DFT results

N(Si)2 dangling-bond defect near the Si(001)/Si3N4 interface, 1.6 Å into the amorphous Si3N4 from interface 2, total charge 0, reaction: N• + H2 → N-H + H by r²SCAN + transition-state theory with a kT/h prefactor (remark: one path at one site in one model; the bonds that change differ from those named; the released atom ends up bonded, not free; a carrier stays in the bands, so the reacting atoms have another charge; not checked against measurements) → decadic logarithm of the forward rate constant in 1/s, corrected for zero-point energy, at 125 °C 10.9, decadic logarithm of the forward rate constant in 1/s, corrected for zero-point energy, at 400 °C 11.9, log10 of the ZPE-corrected reverse rate constant in s⁻¹ at 125 °C 7.6, log10 of the ZPE-corrected reverse rate constant in s⁻¹ at 400 °C 10.0
the reaction SiHOH* → SiOH* + H* on Si-terminated Mo5Si3(110) by rev-vdW-DF2 (remark: the barrier may be too low, as DFT didn't follow the whole path) → Si-H separation at the saddle point for the dissociating bond 1.90 Å, rigid-slab imaginary frequency at the first-order saddle point, given as a positive number 224 cm-1, net adsorbate charge at the transition state from Bader analysis -0.19 e, E_ZPE(TS) − E_ZPE(IS) -0.07 eV
aqueous-phase scission of the Si-C linkage by HF2⁻ in the Si(OH)2F-CH3 cluster representing an organosilicate low-κ dielectric, 3 more waters included explicitly, 1 mol dm⁻³ etchant, proceeds directly with no adduct by ωB97M-V/C-PCM//B3LYP-D4 (remark: this method missed its lab check; the change with temperature is unreliable) → log10 of the Eyring rate constant per bond (s⁻¹) at 80 °C and 1 M etchant -10.8
single gas-phase pair of neutral Ca and V atoms, lowest-energy electronic solution found, head-on encounter, energy as ECM by scalar-relativistic MP2 (remark: not checked against measurements; less sure, as one determinant describes the pair poorly) → r_min(E = 1 eV) 2.212 Å, r_min(E = 3 eV) 1.782 Å
monoclinic (P21/c) Hf0.5Zr0.5O2 with Lu on 12.5% of the cation sites and Nb on 12.5% of the cation sites, stress-free, one quasi-random Hf12Zr12Lu4Nb4O64 cell by PBEsol (remark: not checked against measurements) → energy above the polar orthorhombic phase (Pca2_1) -45.3 meV per formula unit
polycrystalline MnP-type NiSi interconnect line with a 1 nm nonconducting liner, AR = 2 (depth/width), T = 295 K, fully diffuse walls (p = 0), grain size equal to line width by PBEsol + a Boltzmann-Landauer line model (remark: not checked against measurements; some of the line model's inputs missed their lab checks; the grain boundaries' resistance may not be converged; the grain boundaries' resistance may depend on the cell) → line resistance per unit length at 8 nm trench width 6390 Ω/μm, line resistance per unit length at 10 nm trench width 2990 Ω/μm, line resistance per unit length at 15 nm trench width 831 Ω/μm, line resistance per unit length at 20 nm trench width 356 Ω/μm, line resistance per unit length at 50 nm trench width 30.9 Ω/μm, line resistance per unit length at 12 nm trench width 1660 Ω/μm
sinoite (Si2N2O), V_O-V_Si, charge 0, spin 1, about C1 symmetry, nucleus: Si with 1 O at 1.62 Å and 3 N at 1.70 to 1.74 Å, 3.4 Å from the atom with the most spin by r²SCAN on HSE06 geometries (remark: the ground state is unsure; the isotropic part lacks core polarization) → isotropic part of the ²⁹Si hyperfine tensor 17.0 MHz, A_dip(²⁹Si) (A∥ = A_iso + 2A_dip) -0.73 MHz
InN (P63mc, #186), glide on (11-22) with slip vector 1/3[-1-123], glide plane in the 1.14 Å interlayer gap by r²SCAN → length of the slip vector, b 6.732 Å